Computed values

stannite-type ZnCu2SiTe4, temperature: 600, bands: hse06, carriers: holes, doping: 19 by AMSET without the carriers' screening of phonons (r²SCAN's bands fitted to HSE06's, with spin-orbit coupling) -> mobility of holes at 600 K by AMSET 119 cm²/(V s), mobility of holes at 600 K by AMSET along the second-best axis 115 cm²/(V s), share of polar phonons in the pure crystal's scattering of holes at 600 K 90 %, rate at which polar phonons scatter holes in the pure crystal at 600 K 29.7 per ps, mobility with 10¹⁹ holes per cm³ at 600 K by AMSET 85 cm²/(V s), conductivity with 10¹⁹ holes per cm³ at 600 K by AMSET 136 S/cm
ZnTl2SiTe4(310) slab (space group I-42m) by r²SCAN+rVV10 -> surface energy 0.4 J/m2
SrY2Te3 (space group Immm) by r²SCAN+rVV10 -> volume 31 Å³/atom
Pt5Te6 (space group P-31c), (11-24) surface by r²SCAN+D4 -> work function 4.8 eV
cubic boron arsenide(110) slab by r²SCAN+rVV10 -> surface energy 1.8 J/m2
quartz-type boron phosphate by DD-r²SCANH -> calculated band gap 11.8 eV
Mg5Bi4Y15AsSe15 (space group P4/mmm) by r²SCAN+rVV10 -> formation energy -1.6 eV/atom
CuZrHf(210) slab (space group Fmmm) by r2SCAN -> surface energy 1.9 J/m2
NiHg3O5 (space group C2/c) by r²SCAN+U -> volume 15 Å³/atom
BiDy2PrCs4S8(001) slab (space group C2/m) by r2SCAN -> surface energy 0.4 J/m2
ZrHf2ScN4(110) slab (space group P4/mmm) by r2SCAN -> work function 2.0 eV
Cu2LaO4 (space group C2/m) by r²SCAN+U -> lead of parallel spins over the best other order -14 meV per magnetic atom